Simulation summary

A (0001) film of Ag (about 14 Å thick, with Ti for the outermost Ag) was studied in PBE+rVV10L, where its calculated band gap equals 0.00 eV.

Ge2Sb2Se5 (Cm) was studied in WC, where its calculated band gap equals 0.00 eV.